Calculated properties

* Na2YBiTe4 (P2/m): PET-OMAD-S+D3(BJ) (machine-learned potential) compression modulus 35 GPa
* BeZn3Te4 (P-4m2): PBEsol frequency of the lowest Γ-point optical mode (negative values denote imaginary frequencies) 48.36 cm⁻¹, one-third of the trace of the high-frequency dielectric tensor 8.625, orientationally averaged refractive index in the long-wavelength limit 2.937, signed birefringence (nε − nω) 0.001